| compound | space group | case | theory | electronic DOS in a window of about ±0.2 eV centered on the Fermi energy [states/eV per atom] |
|---|---|---|---|---|
| Sc4Au2AgGa | R-3m | (11-20) surface, 11.9 Å film | PBEsol | 0.887 |